According to r²SCAN+rVV10, Pmc21 ScAlN2(010) [wurtzite (10-10)] on I4/mmm BaO2(001) has a work of interfacial separation of 1.29 J/m2, a minimum distance across the interface d$_{min}$ of 1.51 angstrom and an interface dipole of 0.18 eV.

According to r²SCAN, substitutional B on the Ge/Si site at the CoSi$_{2}$(001)/Si$_{0.5}$Ge$_{0.5}$(001) interface (1.62×10¹⁴ per cm²) (remark: another sort of site lies lower; the contact is strongly strained; an idealized interface; this method failed its lab check) has a ΔE (substituting for Ge in bulk Si$_{0.5}$Ge$_{0.5}$, relative to the main interface site) of 0.92 eV, a ΔE (substituting for Si in bulk Si$_{0.5}$Ge$_{0.5}$, relative to the main interface site) of 0.89 eV, an E(Ge site, 7th Si$_{0.5}$Ge$_{0.5}$ atomic layer) − E(main interface site) of 0.86 eV, an energy relative to the main interface site (Si site, third atomic layer of Si$_{0.5}$Ge$_{0.5}$) of 0.67 eV, an energy on the Si site in the first atomic layer of Si$_{0.5}$Ge$_{0.5}$ relative to the main interface site of 0.19 eV and an energy on the Ge site in the first atomic layer of Si$_{0.5}$Ge$_{0.5}$ relative to the main interface site of 0.13 eV.

According to HSE06 with spin–orbit coupling, the InP/GaAs$_{0.4375}$Sb$_{0.5625}$ heterojunction (substrate: InP(110)) has a conduction band offset (GaAs$_{0.4375}$Sb$_{0.5625}$ relative to InP) of 0.201 eV, a valence band offset (InP relative to GaAs$_{0.4375}$Sb$_{0.5625}$) of -0.890 eV, a computed band gap of InP of 1.384 eV and a computed band gap of GaAs$_{0.4375}$Sb$_{0.5625}$ of 0.695 eV.

According to r²SCAN, largely disordered IrTi on a HfO$_{2}$ substrate, interfacial oxygen 4.5 nm⁻² (remark: a learned potential made the glass) has a work function of the separated electrode of 4.230 eV.